First-principles data

[r2SCAN+rVV10] wurtzite AlN with 8.33% Zn and 8.33% Si on the cation sublattice, (0001) layer biaxially strained by +2%, one Al40Zn4Si4N48 quasirandom cell, no configurational averaging: mean Bader charge of Al = 2.50 e, mean Bader charge of Zn = 1.10 e, mean Bader charge of Si = 3.13 e, mean Bader charge of N = -2.43 e
[RPBE//r2SCAN+rVV10] initially bare diamond(100), with symmetric dimers (2×1), after adsorbing 1.0 O per nm², 1.01 nm² cell (remark: r2SCAN+rVV10 missed its lab check on level shifts; r2SCAN+rVV10's magnetism here may be an artefact): shift of the vacuum level from the unmodified surface (against the potential deep in the slab) = 0.10 eV
[PBE0-D3(BJ)//ωB97X-D3(BJ)] the gas-phase ion-pair formation e⁻ + Rh(iPr-amd)(CO)2 → Rh(CO)2⁻ + iPr-amd⁺ (rearranged) + e⁻, iPr-amd: N,N'-diisopropylacetamidinato (remark: not checked against measurements): thermochemical threshold energy at 0 K = 7.46 eV
[r2SCAN] polar orthorhombic (Pca21) HfO2, (111) film at -3% biaxial strain, uniform polarization reversal with the polar and spacer layers swapping roles (remark: the same calculation in r2SCAN+rVV10 missed its lab check; real films switch at far lower fields): intrinsic coercive field from the path's steepest slope (forward) = 13.3 MV/cm, intrinsic coercive field from the path's steepest slope (backward) = 16.4 MV/cm